Simulation summary

Mo substituting for Al at the Σ5 (310)[001] symmetric tilt grain boundary in L12 Al3Sc (one solute atom per 1.06 nm²) was studied in r²SCAN (remark: not checked against measurements), where its segregation energy from a substitutional site in bulk Al3Sc (negative if bound) (most stable site) equals -1.57 eV. Mn_Al substitutional defect at the coincidence-site interface of Al3Sc(111) and N-terminated WC-structured TaN(0001) (substituting on the most open Al site, one solute atom per 0.87 nm², matched at 1:4 surface cells, rotated by 0°, TaN strained by -1.6% and -1.6%) was studied in r²SCAN (remark: not checked against measurements; an idealized interface, with no sites tried inside the TaN), where its segregation energy from a substitutional site in bulk Al3Sc (negative if bound) equals -0.03 eV. Within r²SCAN, tungsten substituted for scandium at the coincidence interface of Al3Sc(111) and oxygen-terminated alpha-quartz SiO2(0001) (one solute atom per 0.87 nm², matched at 3:4 surface cells, rotated by 30°, SiO2 strained by 1.7% and 1.7%) (remark: not checked against measurements; an idealized interface, with no sites tried inside the SiO2; the partner has distorted; a lower structure may exist) is found to have a segregation energy from a substitutional site in bulk Al3Sc (negative if bound) (most stable site) of -0.63 eV. Ti_Al at the Al3Sc(111)//Ru(0001) CSL interface (substituting on the most compressed Al site, one solute atom per 0.87 nm², matched at 3:13 surface cells, rotated by 16.1°, Ru strained by 2.7% and 2.7%) was studied in r²SCAN (remark: not checked against measurements; an idealized interface, with no sites tried inside the Ru), where its segregation energy from a substitutional site in bulk Al3Sc (negative if bound) equals -0.34 eV.